Calculated properties

| Formula | System | Method | Remark | Result |
|---|---|---|---|---|
| AlN(0001), with three F for every four top Al atoms | surface Al atom (bonded to 3 N and F; 1.8 Å below the adsorbate-free surface's top heavy atom) beside intact adsorbed ZrCl4, coverage 1.00 per nm² | r2SCAN+rVV10 | the slab has an unscreened polarization field; a bond of the surface opens | shortest Al-N bond distance 1.86 Å; longest Al–N bond length 1.91 Å; d_Al-F 1.92 Å |
| Si0.5Ge0.5(100)-(2×1), with one H on each dimer atom | Al atom (in C6H18AlN3; bonded to 3 N, and to Ge of the surface) of reacted Al(NMe2)3 (inserted into a surface Ge-Si bond), coverage 0.82 per nm² | r2SCAN+rVV10 | one random arrangement of the alloy; other products may be lower | shortest Al-N bond distance 1.81 Å; longest Al–N bond length 2.05 Å; d(Al–Ge_surf) 2.54 Å; vertical position with respect to the top non-H surface atom prior to adsorption 2.3 Å |